MgZr₃ (Pm3̄m) by r²SCAN -> shear modulus G 42 GPa, E 107 GPa
LiSrBi (Pnma) by r2SCAN+rVV10 -> shear modulus G 27 GPa, E 63 GPa
CoHO₂ (Pmn2₁), spin-restricted by r2SCAN+U -> shear modulus G 154 GPa, E 378 GPa
IrSiZr (Pnma) by r²SCAN -> shear modulus G 119.9 GPa, E 303 GPa
CuInNiTi (F4̄3m) by r²SCAN -> shear modulus G 52 GPa, E 140 GPa
AgKO₂ (P2₁/c) by r2SCAN+rVV10 -> shear modulus G 30 GPa, E 80 GPa
BaSi₄ThZn₄ (P4/mmm) by r2SCAN+rVV10 -> shear modulus G 41 GPa, E 103 GPa
FeGdSi (P4/nmm) by r²SCAN -> shear modulus G 51 GPa, E 128 GPa
Cl₄La₂O₂Zn (P4̄m2) by r2SCAN+rVV10 -> shear modulus G 25 GPa, E 64 GPa
B₂FeGd (Pnma) by r²SCAN -> shear modulus G 113 GPa, E 269 GPa
AlF₄H (C2/m) by r²SCAN -> shear modulus G 41 GPa, E 98 GPa
GdN₅Ti₃Y (R3m) by r²SCAN -> shear modulus G 154 GPa, E 378 GPa
InPd₄ (I4/m) by r²SCAN -> shear modulus G 49 GPa, E 133 GPa
CuF₆Mn₂ (C2/m) by r2SCAN+U -> shear modulus G 30 GPa, E 80 GPa
In₂IrZn (P6₃/mmc) by r²SCAN -> shear modulus G 47 GPa, E 125 GPa
O₃PbSn (R3c) by r²SCAN -> shear modulus G 69 GPa, E 177 GPa
ordered Y₂Se₂.₅S₀.₅ (Pmc2₁) by r²SCAN -> shear modulus G 39 GPa, E 100 GPa
HgN₂S₂Th₂ (C2/m) by r2SCAN+rVV10 -> shear modulus G 41.8 GPa, E 107 GPa
LiVF6 (R-3) by r2SCAN+U -> shear modulus G 19.7 GPa, E 42 GPa
AgBe₄Li (F4̄3m) by r²SCAN -> shear modulus G 112.4 GPa, E 247 GPa
ScBe2CN (P3m1) by r2SCAN+rVV10 -> shear modulus G 188 GPa, E 432 GPa
B₂Co₃Ta (Cmmm), spin-restricted by GGA-PBE -> shear modulus G 156 GPa, E 395 GPa
CuIr₉ (R3̄m) by GGA-PBE -> shear modulus G 184 GPa, E 464 GPa
hexagonal Gd₂O₂S by GGA-PBE -> shear modulus G 59 GPa, E 151 GPa